Computed values

In3PO4 (P63) was studied in r2SCAN shifted to the HSE06 gap, where its calculated onset above band gap equals 1.03 eV, its onset of direct absorption at 10 per μm equals 2.25 eV, its direct absorption at 589 nm equals 0.00 per μm and its efficiency of an ideal solar cell 0.5 μm thick by direct absorption equals 8.2 %.
Within r2SCAN+rVV10 shifted to the HSE06 gap, Br4HgSnTl2 (No. 12) is found to have a calculated onset above band gap of 0.20 eV, an onset of direct absorption at 10 per μm of 3.29 eV, a direct absorption at 589 nm of 0.00 per μm and an efficiency of an ideal solar cell 0.5 μm thick by direct absorption of 15.1 %.